Computed values

Within r2SCAN+rVV10, one Zn atom on freestanding single-layer graphene hosting a DV(555-777) defect (at the saddle point for penetration through the sheet) is found to have a normal distance to the central plane of the 2D layer of 0.25 Å, a Bader charge of Zn of 0.97 e, a Hirshfeld moment on Zn of 0.00 μB, a total spin magnetic moment of 0 μB, a shortest Zn–C distance d_min of 1.88 Å and a sheet deformation energy of 8.13 eV.
the reaction W(C6H6)2* → W(cyclo[CCHCHCHCHCH])(C6H6)* + H* on Si-terminated tetragonal WSi2(112) was studied in optB88-vdW//rev-vdW-DF2 (remark: the same calculation in rev-vdW-DF2 missed its lab check; the barrier may be too low, as DFT didn't follow the whole path; the barrier may be far too high, as the path may not begin at the reactant's lowest pose; no saddle, as the path falls straight to the products), where its barrier along the proposed path, relative to the adsorbed reactant equals 0.47 eV and its apparent barrier along the proposed path, referenced to the gas-phase reactant equals -0.90 eV.
Within r2SCAN+rVV10, Co_2 cluster on 1L-WSe2 (most stable structure located, not reacted with the substrate) (remark: this method missed its lab check; an atom lies within the surface; rests on an intact structure that is metastable against reacting with the surface; the flat form isn't level; the reference is hcp Co, though this method puts fcc lower) is found to have a formation energy per atom with respect to bulk metal of 2.71 eV.
magnesium-doped HfO2 in the polar Pca2_1 phase, Mg on 9.38% of cation sites with compensating V_O on 4.69% of O sites (σ = 0, single SQS configuration, Hf29Mg3O61) was studied in r2SCAN+rVV10, where its Z*(Mg), mean equals 2.27 e, its Z*(Hf), mean equals 5.10 e and its Z*(O), mean equals -2.54 e.
Si_i in beta-silicon nitride (charge +3, spin 1/2, about Cs symmetry, nucleus: N with 3 Si at 1.76 to 1.80 Å, 2.29 Å from the atom with the most spin) was studied in HSE06 (remark: the sign means little, as η is near 1), where its ¹⁴N NQCC equals 0.63 MHz and its electric field gradient asymmetry parameter equals 0.99.
H_i in tetragonal strontium titanate (charge state +1) was studied in r2SCAN, where its q_Bader(O) for one atom 1.0 Å from the defect center equals -1.36 e, its q_Bader(O) for one atom 2.0 Å from the defect center equals -1.31 e, its q_Bader(O) for one atom 2.1 Å from the defect center equals -1.31 e, its q_Bader(Ti) for one atom 2.2 Å from the defect center equals 2.27 e, its q_Bader(Ti) for one atom 2.3 Å from the defect center equals 2.27 e and its average Bader charge of 2 Sr atoms 2.4 Å from the defect center equals 1.62 e.
Within RPBE//rev-vdW-DF2, SiI2 on Mo(111) (remark: the same calculation in rev-vdW-DF2 missed its lab check on binding energies) is found to have a ΔG of adsorption at 200 °C and a pressure of 10 Pa, harmonic adsorbate model of -1.76 eV, a ΔG of adsorption at 300 °C and a pressure of 10 Pa, harmonic adsorbate model of -1.50 eV and a ΔG of adsorption at 400 °C and a pressure of 10 Pa, harmonic adsorbate model of -1.23 eV.
ZrO2:Si (Pca2₁, Si on 6.25% of cation sites) ((111)-oriented film, ε = -2% (biaxial), one Zr30Si2O64 special quasirandom structure, monodomain, x1 along the long cell axis, x3 along P referenced to fluorite) was studied in r2SCAN+rVV10 (remark: not checked against measurements; the polar phase is strongly distorted), where its stiffness coefficient C44 equals 68 GPa, its stiffness coefficient C55 equals 31 GPa and its stiffness coefficient C66 equals 82 GPa.
Within r2SCAN, vacant O site in amorphous In–Ga–Zn oxide (In:Ga:Zn = 2:1:2) (161-atom model no. 1) (remark: a learned potential made the glass; not checked against measurements) is found to have a mean energy over all O sites relative to the most stable form found, charge +2, each only locally relaxed of 1.52 eV and a std. dev. of the energy over all O sites, charge +2, locally relaxed structures of 0.70 eV.
A freestanding [100]-oriented nanowire, 0.77 nm in diameter, of nickel monosilicide [Pnma] (20 atoms per unit cell, composition Ni10Si10) was studied in r2SCAN (remark: not checked against measurements; partly reconstructed from the ideal cut), where its formation energy per atom relative to the parent bulk crystal at 0 K equals 0.772 eV atom⁻¹ and its (E − E_bulk)/A at 0 K (A the nominal surface area) equals 2.00 J m⁻².
Within rev-vdW-DF2, the reaction N2* → 2 N* on Ir(211) precovered with 11.0 F per nm² (1.09 nm² cell) (remark: this method missed its lab check on clean surfaces' barriers; the layer rearranges into a higher form than its reference, and a lower one may exist; the barrier may be too high, as the path starts above the reactants' lowest state) is found to have a forward barrier E_a,fwd, referenced to the adsorbed reactant of 2.09 eV and an activation barrier for the back reaction starting from separately adsorbed products of 0.35 eV.
The etch step (*Si)GeH(OH)2 + HCl(g) → *SiH + GeHCl(OH)2(g) (HCl breaking the last Ge-Si back bond) on hydrogen-terminated silicon (111) with one Si-H bond per top-layer atom (in-plane cell area of 1.15 nm²) was studied in HSE06-D3(BJ)//r2SCAN+rVV10 with a CCSD(T) cluster correction (remark: not checked against measurements), where its pre-reaction adsorption energy (negative = favorable) equals -0.29 eV, its ΣE(isolated products) − ΣE(isolated reactants) equals -0.22 eV, its relative energy of the adsorbed product state (separated reactants = 0) equals -0.49 eV and its desorption energy of the gas-phase product equals 0.27 eV.
Within r2SCAN, F on O's site in α-quartz GeO2 [P3121] (charge -1) (remark: such values missed their lab check) is found to have an O 1s binding energy shift from the defect-free crystal in the initial-state approximation, for one atom 3.1 Å from the defect centre (lower value of 2 site types at this distance) of -0.77 eV, an initial-state ΔE_B(O 1s) w.r.t. perfect crystal (one atom at r = 3.1 Å from defect center, higher-valued of 2 site types at this r) of -0.61 eV, an initial-state chemical shift of the germanium 2p binding energy for one atom 3.1 Å from the centre of the defect, referenced to the perfect lattice of -0.72 eV, an O 1s binding energy shift from the defect-free crystal in the initial-state approximation, for one atom 3.2 Å from the defect centre (lower value of 2 site types at this distance) of -1.34 eV, an initial-state ΔE_B(O 1s) w.r.t. perfect crystal (one atom at r = 3.2 Å from defect center, higher-valued of 2 site types at this r) of -0.52 eV and an O 1s binding energy shift from the defect-free crystal in the initial-state approximation, for one atom 3.4 Å from the defect centre (lower value of 2 site types at this distance) of -0.79 eV.
The reaction Hf(NEtMe)4 → Hf(NEtMe)3* + NEtMe* (Hf(NEtMe)4 = tetrakis(ethylmethylamido)hafnium) on amorphous Ta2O5 surface with an OH density of 4.7 nm⁻² (1.27 nm² supercell, gas pressure 10 Pa) was studied in transition-state theory on optB88-vdW//r2SCAN+rVV10 (remark: r2SCAN+rVV10 missed its lab check on sticking probabilities; crowded by its periodic images; one patch of a glass that a learned potential made; other bonds change too; the product can fall back, so it assumes a further step that takes 1 s; the slab has a lower form; with estimated vibrations), where its log10 of the net rate per site in s⁻¹ at 150 °C, for this reaction in the absence of competing ones equals -3.2, its log10 of the net rate per site in s⁻¹ at 250 °C, for this reaction in the absence of competing ones equals -2.6, its log10 of the net rate per site in s⁻¹ at 350 °C, for this reaction in the absence of competing ones equals -3.7 and its log10 of the net rate per site in s⁻¹ at 450 °C, for this reaction in the absence of competing ones equals -5.7.
Within PBEsol, wurtzite-structure AlN with 6.25% anion-site occupancy by oxygen and 2.08% charge-compensating metal-site vacancies ((0001) thin film biaxially strained by -1%, Al47N45O3 simulation cell) (remark: the same calculation in HSE06 missed its lab check) is found to have a theoretical E_gap (counting any defect levels) of 3.3 eV.
Within HSE06-D3(BJ)//r2SCAN+rVV10, a full inhibitor layer of (diethylamino)trimethylsilane (bound by SiMe3(NEt2) + H* → SiC3H9* + C4H11N) on amorphous Al2O3 surface with an OH density of 7.2 nm⁻² (1.11 nm² surface unit cell, packing density 2.7 molecules/nm²) (remark: r2SCAN+rVV10 missed its lab check on layers' densities and losses; one patch of a glass that a learned potential made; the slab has a lower form; this layer may not form) is found to have a mean reaction energy per molecule of -1.19 eV and a reaction energy of putting back the most weakly held molecule of -1.09 eV.
Within r2SCAN+rVV10, monoclinic (P21/c) Hf0.5Zr0.5O2 with Ga on 6.25% of the cation sites and compensating vacancies on 1.56% of the O sites (clamped to the polar phase's (001) plane at -3% biaxial strain, in its own lowest orientation, one quasi-random Hf15Zr15Ga2O63 cell) is found to have an average Bader charge per Ga atom of 2.01 e, an average Bader charge per Hf atom of 2.71 e, an average Bader charge per Zr atom of 2.67 e and an average Bader charge per O atom of -1.34 e.
Within PBE0-D3(BJ)//ωB97X-D3(BJ), C2Cl4 → CCl2CCl + Cl (gas phase) (parent molecule: tetrachloroethylene) (remark: not checked against measurements) is found to have a BDE at 0 K of 3.77 eV.
the cleavage of adsorbed N2H4 into 2 surface-bound NH2 fragments on the (0001) surface of ruthenium already carrying 1.9 acetylacetonate groups per square nanometer (1.59 nm² cell, acac: acetylacetonate) was studied in RPBE//rev-vdW-DF2 (remark: not checked against measurements), where its reaction energy with each species adsorbed separately equals -0.56 eV.
Within ωB97M(2)//PBE0-D3(BJ), the gas-phase reaction TiF4 + H2 → TiHF3 + HF (remark: not checked against measurements; the saddle lies below the separated products) is found to have a one-step enthalpic barrier at 298 K, measured from the isolated reactants of 183.3 kJ mol⁻¹.
The reaction Zn(CH3)* + F* + CH4(g) → Zn(CH3)2* + HF(g) at a top Zn atom (originally bonded to 4 F and 1 O) on fluorinated wurtzite ZnO(10-10), with 11.9 F per nm² (1.34 nm² cell) was studied in rev-vdW-DF2//r2SCAN+rVV10 (remark: not checked against measurements; a state may be metastable; the surface is metastable, as it has a lower form), where its ΔE_uptake of the ligand equals 1.76 eV.
An In atom (neighbours O at 2.08, 2.11, 2.11, 2.11 and 2.35 Å; nearest metal Ga at 3.17 Å; 2.85 Å from the defect) at an O vacancy holding two H (charge +1; as two H on metals; the missing O was bonded to 1 In and 3 Ga; nearest metals Ga at 2.1 Å, Ga at 2.3 Å, In at 2.3 Å, Ga at 2.9 Å and In at 3.6 Å) in non-crystalline In-Ga oxide of metal composition In:Ga = 1:5 was studied in r2SCAN (remark: a learned potential made the glass; the structure isn't a minimum in HSE06; this form is never the stable one in HSE06), where its integrated s spin density within the atom's PAW sphere equals -0.002 electrons, its p-projected spin density integrated over the atomic PAW sphere equals -0.002 electrons and its n_d↑ − n_d↓ in the atom's PAW sphere equals -0.001 electrons.
Within r2SCAN+rVV10, Cu adatom on free-standing graphene with a H-passivated six-atom pore (one ring missing), one H on each of the 6 rim atoms (at the saddle point for penetration through the sheet) (remark: the spin state depends on the k-mesh; the top is a crossing of two electronic states) is found to have a Hirshfeld moment on Cu of 0.15 μB and a total spin magnetic moment of 0 μB.
Within rev-vdW-DF2, Cl/Al3Sc(111) (Al/Sc termination, N precoverage 12.1 nm⁻²) (A = 1.16 nm²) (remark: the surface itself rearranges; the layer rearranges into a lower form than its reference; the layer has a lower arrangement that the search missed; may include a further rebuilding of the surface) is found to have a smallest bond length between Cl of the adsorbate and Al of the surface of 2.38 Å.